Calculated properties

NdBi2O4I (P4/mmm, #123), Sn_Bi center
functional: r2SCAN with HSE06 band edges
remark: 4f levels left out
trap level Et − Ev (+1/0): 0.98 eV
trap depth Ec − Et (+1/0): 1.06 eV
trap level Et − Ev (0/-1): 1.28 eV
trap depth Ec − Et (0/-1): 0.77 eV

Sc2GeSe4 (Fd-3m, #227), Sc_Ge center
functional: r2SCAN+rVV10 with HSE06 band edges
trap level Et − Ev (+1/0): 1.23 eV
trap depth Ec − Et (+1/0): 0.02 eV